DFT results

Ni$_{6}$CoW (No. 123) by AM05 → mean density of states in a window of roughly ±0.2 eV centred on E$_{F}$ 1.351 states/eV per atom, spin polarization near E$_{F}$ -68.46 %, largest on-site spin moment 1.771 μB
SrAuAs (P-6m2), +1.2% biaxial strain in the (0001) plane by PBEsol → mean density of states in a window of roughly ±0.2 eV centred on E$_{F}$ 0.228 states/eV per atom, avg. Fermi velocity v$_{F}$ 3.781 10⁵ m/s, strain energy E$_{s}$ 4.001 meV per atom, average of the two in-plane principal stresses (tension taken as positive) 2.225 GPa
Pt$_{5}$Mo$_{3}$ (No. 123) by optB88-vdW → mean density of states in a window of roughly ±0.2 eV centred on E$_{F}$ 0.791 states/eV per atom
SnCo$_{7}$ (No. 225) by vdW-DF-cx → mean density of states in a window of roughly ±0.2 eV centred on E$_{F}$ 1.326 states/eV per atom, spin polarization near E$_{F}$ -66.87 %, largest on-site spin moment 1.659 μB